First-principles data

formula  symmetry  system  theory  pair interaction energy E_int (negative values indicate attraction) [eV]
La₆Ag₆BiSb₅  No. 36  dopants on mutually distant sites  r²SCAN  -0.003